formula  space group  case  method  remark  result
La2Pd3Ga4Sn  P-4m2  -  HSE03  -  electronic DOS in a window of about ±0.4 eV centered on the Fermi energy 0.470 states/eV per atom
orthorhombic Sc₄Sb₃Te  Cmmm  Hf_Sc center (next to 5 Sb and 1 Te), 1 out of 16  r²SCAN+SOC  -  electronic DOS in a window of about ±0.4 eV centered on the Fermi energy 0.385 states/eV per atom
ScMn3Ni8  P3m1  Co substituting for Ni (site 1 of 4), 1 in 24  DFT-r2SCAN  -  electronic DOS in a window of about ±0.4 eV centered on the Fermi energy 0.761 states/eV per atom; spin polarisation of the electronic states near the Fermi level -49.52 %; M_tot per cell 49.18 μ_B; maximum atom-resolved spin moment 4.018 μ_B
orthorhombic Sc₄AsSb₃  Cmmm  Bi_As center, 1 out of 4  HSE12  -  electronic DOS in a window of about ±0.4 eV centered on the Fermi energy 0.106 states/eV per atom
trigonal Nb-V-Al compound Nb₃V₈Al  P3m1  neutral Al_Nb center (next to 4 Nb and 12 V), periodic cell with 36 atoms  r²SCAN+SOC  -  electronic DOS in a window of about ±0.4 eV centered on the Fermi energy 1.134 states/eV per atom
cubic YPo  Fm-3m  Bi_Po center, x_Bi = 6.25%  BEEF-vdW  -  electronic DOS in a window of about ±0.4 eV centered on the Fermi energy 0.708 states/eV per atom
hexagonal iridium boride Ir₂B₃  P6₃/mmc  neutral Oᵢ center, periodic cell with 70 atoms  vdW-DF3-opt1  doubtful: the cells may differ in a second way, such as a distortion that only some of them made, so their differences needn't come from the stated change  electronic DOS in a window of about ±0.4 eV centered on the Fermi energy 0.204 states/eV per atom
orthorhombic Si₂CGe  Pmc2₁  -  r²SCAN+SOC  -  electronic DOS in a window of about ±0.4 eV centered on the Fermi energy 0.068 states/eV per atom
tetragonal Mn-Fe-Al compound MnFe₄Al₃  P4/mmm  -  DFT (LDA)  -  electronic DOS in a window of about ±0.4 eV centered on the Fermi energy 1.231 states/eV per atom; spin polarisation of the electronic states near the Fermi level 10.26 %; maximum atom-resolved spin moment 1.513 μ_B
cubic strontium magnesium nitride Sr₃MgN  Pm-3m  -  HISS  -  electronic DOS in a window of about ±0.4 eV centered on the Fermi energy 0.579 states/eV per atom
rhombohedral ZnGeH₆  R-3  Sb_Zn center, 1 out of 4  PBEsol+SOC  -  electronic DOS in a window of about ±0.4 eV centered on the Fermi energy 0.126 states/eV per atom
monoclinic Mg-La-Pt-Li compound Mg₄La₂PtLi  Pm  -  DFT-PBEsol  -  electronic DOS in a window of about ±0.4 eV centered on the Fermi energy 0.667 states/eV per atom